Simulation summary

[r2SCAN+rVV10] monoclinic (P21/c) ZrO2, clamped to the polar phase's (111) plane at -1% biaxial strain, in its own lowest orientation (remark: the monoclinic phase is strongly distorted): ECN(Zr) = 6.3, average bond length of Zr = 2.129 angstrom, ECN(O) = 3.2, average bond length of O = 2.133 angstrom